First-principles data

Formula	Symmetry	Case	Functional	Remark	Result
NiPtSn2	P-3m1	-	r²SCAN	-	theoretical density 10.95 g cm⁻³; energy relative to the most stable decomposition products -24 meV atom⁻¹; crystal binding energy relative to isolated atoms 4.65 eV/atom; density of states at the Fermi level 0.41 per eV per atom
intermetallic BaAl4	I4/mmm	-	r²SCAN	-	shear modulus G 37 GPa; Young's modulus 91 GPa
manganese iridium telluride MnIrTe	F-43m	-	r²SCAN	-	theoretical density 10.67 g cm⁻³; energy relative to the most stable decomposition products 154 meV atom⁻¹; crystal binding energy relative to isolated atoms 4.47 eV/atom; density of states at the Fermi level 0.46 per eV per atom
Bi3CrGeVO12	P21/m	-	r²SCAN	-	surface energy weighted by Wulff facet area fractions 0.40 J m-2; surface area fraction of the dominant form on the equilibrium crystal shape 36 %; flatness of the Wulff construction 1.18; equilibrium crystal shape (ECS) elongation 1.82; ECS sphericity 0.81; nanoparticle formation energy (size 5 nm) -1.729 eV/atom
tantalum oxide Ta21O25	Cmmm	-	r²SCAN	-	magnetic moment 0.00 μB/atom
perovskite YGaO3(010) surface	-	-	r²SCAN	-	surface formation energy 1.43 J m-2
GeTa2O6	Cc	N incorporated on the O sublattice (NO)	r²SCAN, against HSE06's band edges	-	acceptor level above the VBM 1.16 eV; N defect level depth (deepest level) 1.16 eV
Ba3Sr6Mg6Cu6As4P8	C2/m	-	HSE	-	magnetic moment 0.00 μB/atom
SrSi4O9	Pbcm	-	r²SCAN	-	average volume per atom 14.0 Å3/atom
LiAlC	Pnma	(011) surface	r²SCAN+rVV10	-	ionization energy 3.15 eV
thorium protactinium carbide Th3PaC4	P4/mmm	-	r²SCAN+rVV10	-	bulk modulus 145 GPa
indium aluminum antimonide In3AlSb4	P-43m	-	r²SCAN+rVV10	-	shear modulus G 24 GPa; Young's modulus 63 GPa
hafnium gold nitride Hf3Au2N2	Pmmn	-	r²SCAN	-	ΔHf -1.25 eV/atom
intermetallic Ni3Pd	P4/mmm	-	r²SCAN	-	average volume per atom 11.7 Å3/atom
ErCuZn2O4	P-3m1	-	r²SCAN	-	shear modulus G 41 GPa; Young's modulus 112 GPa
Lu4MgAl6O16	C2/m	neutral O vacancy, O-rich	r²SCAN	-	formation enthalpy 6.67 eV
beryllium tungsten nitride Be3WN4	Pmn2_1	(010)-oriented surface	r²SCAN	-	ionization energy 6.26 eV
LiVSiO4(010) surface	Pnma	-	r²SCAN	may be polar	surface formation energy 1.18 J m-2
potassium gold antimonide KAu6Sb2	P4/mmm	neutral vacancy on the K sublattice (VK), K-rich conditions	r²SCAN	-	formation enthalpy 2.02 eV
BaCaSi2N4	P2_1/c	-	r²SCAN+rVV10	-	bulk modulus 115 GPa
LaBiOS2(010) surface	Pmn2_1	-	r²SCAN+D4	-	surface formation energy 0.25 J m-2
Mo6Os7Pt2N3	Cm	-	r²SCAN	-	shear modulus G 193 GPa; Young's modulus 490 GPa
ThN2	C2/m	-	r²SCAN	-	theoretical direct gap Eg^dir 0.73 eV
Be2Si3CN4	F222	-	a calculation of effective masses (r²SCAN on HSE06's structure, without spin-orbit coupling)	-	energy separation between the CBM and the opposite-spin conduction band edge 0.00 eV; vertical energy gap from the conduction band edge to the next band up 0.87 eV; closest approach in energy of the top valence band to the next lower band around the VBM 0.00 eV; effective hole mass mh* along the direction of smallest mass 1.10 m_0; largest principal effective mass of holes 1.48 m_0; absolute VBM offset between spin channels 0.00 eV